1. defect complex V_In + 3 H near the heterointerface of an amorphous HfO$_{2}$ film on amorphous In$_{3}$GaZn$_{2}$O$_{8}$, 3.2 Å into the a-In$_{3}$GaZn$_{2}$O$_{8}$ from interface 1: TASK (remark: one site in one model; one charge is only metastable; the glass itself may hold the carrier; the same calculation in HSE06 missed its lab check) ε(+2/0) − E$_{VBM}$, a-In$_{3}$GaZn$_{2}$O$_{8}$ -0.34 eV
2. In vacancy with added H near the amorphous Al$_{2}$O$_{3}$/amorphous In$_{3}$GaZn$_{2}$O$_{8}$ interface, 2.3 Å into the a-In$_{3}$GaZn$_{2}$O$_{8}$ from interface 1: HISS (remark: one site in one model; the passivant doesn't stay bonded at the defect; the defect moves or rebonds away from this site; the same calculation in HSE06 missed its lab check) ε(+2/+1) − E$_{VBM}$, a-In$_{3}$GaZn$_{2}$O$_{8}$ 1.22 eV